Calculated properties

r²SCAN+rVV10 run on Te6O11Cl2 (Cmcm) finished: minimum tellurium–oxygen bond distance d_min = 1.90 angstrom, minimum tellurium–chlorine bond distance d_min = 2.99 angstrom
r2SCAN meta-GGA run on Co₆Fe (I4/mmm) finished: real permittivity ε′ at 633 nm = -1.0, ε″(633 nm) = 11
r2SCAN meta-GGA run on SnPdYb (Pnma) finished: interband imaginary permittivity ε″ at 0.5 eV = 85, interband imaginary permittivity ε″ at 0.75 eV = 53, interband imaginary permittivity ε″ at 1 eV = 30, interband imaginary permittivity ε″ at 1.25 eV = 20, interband imaginary permittivity ε″ at 1.5 eV = 17, interband imaginary permittivity ε″ at 2 eV = 13
r2SCAN meta-GGA run on Fe₁₂Ti (I4/mmm) (remark: metallic, and in good metals electrons carry most of the heat) finished: K/G = 2.26, v_l = 5.82 km/s, transverse sound velocity = 3.07 km/s, v_m = 3.43 km/s, Debye temperature = 439 K, minimum phonon thermal conductivity = 1.2 W/m·K
r²SCAN+U run on FeVP₄O₁₄ (P1) finished: electron density-of-states effective mass = 8.7 m_e, effective DOS N_c (T = 300 K) = 6.5e+20 cm^-3, CB1–CB2 separation within the CBM spin channel = 0.09 eV, effective mass of holes = 4.7 m_e, hole density-of-states effective mass = 6.5 m_e, VB effective density of states at 300 K = 4.1e+20 cm^-3
r2SCAN meta-GGA run on Fe2Ni5Cu (I4/mmm) finished: optical reflectivity R at 450 nm = 65 %, optical reflectivity R at 550 nm = 65 %, optical reflectivity R at 633 nm = 65 %, optical reflectivity R at 650 nm = 65 %
r2SCAN meta-GGA run on In₂Ti₅Sb (I4/mmm) finished: compression modulus = 117 GPa
r²SCAN+rVV10 run on Al₂GaKBr₈ (R3̄) finished: m_h* (ab plane) = 2.4 m_e, hole mass parallel to the c-axis = 8.0 m_e
HSE06 hybrid DFT run on K2AlP2S7 (C2/m) finished: theoretical VBM–CBM gap = 3.2 eV
r²SCAN+rVV10 run on FeCdCl₁₄ (P1) finished: energy above the convex hull = 96 meV/atom, E_coh = 2.12 eV/atom, ρ_calc = 2.44 g/cm3
r2SCAN meta-GGA run on Ba2Au6ZnBi (C2/m) finished: 5d-projected local density of states at the Fermi level per eV per barium atom = 0.43, 5d-projected local density of states at the Fermi level per eV per gold atom = 0.056, 3d-projected local density of states at the Fermi level per eV per zinc atom = 0.008, 6s-projected local density of states at the Fermi level per eV per bismuth atom = 0.024, 6p-projected local density of states at the Fermi level per eV per bismuth atom = 0.46
r2SCAN meta-GGA run on YSc2ZrS4 (P2/m) finished: E_f = -2.0 eV/atom
r2SCAN meta-GGA run on ZrHfSr₂As₄ (P2/m) finished: E_f = -1.4 eV/atom
r²SCAN+U+rVV10 run on CrRb₄Br₆ (P4/mnc) finished: principal component of the electric field gradient at the rubidium site = -4.29 ×10²¹ V/m², asymmetry parameter of the electric field gradient at Rb = 0.21, size of the Rb NMR quadrupolar coupling C_Q = 13.8 MHz, highest-frequency Rb NQR line = 6.97 MHz, principal component of the electric field gradient at the chromium site = 7.45 ×10²¹ V/m², asymmetry parameter of the electric field gradient at Cr = 0.00
r2SCAN meta-GGA run on NaGdHgF6 (P3) finished: VB effective density of states at 300 K = 6.6e+20 cm^-3, energy separation to the next valence band of the same spin = 0.00 eV, depth of the opposite-spin valence-band top below the VBM = 0.03 eV
r²SCAN+U run on CoRb₃F₆ (C2/m) finished: electron density-of-states effective mass = 26 m_e, effective DOS N_c (T = 300 K) = 3.3e+21 cm^-3, CB1–CB2 separation within the CBM spin channel = 0.19 eV, hole density-of-states effective mass = 23 m_e, VB effective density of states at 300 K = 2.8e+21 cm^-3, energy separation to the next valence band of the same spin = 0.06 eV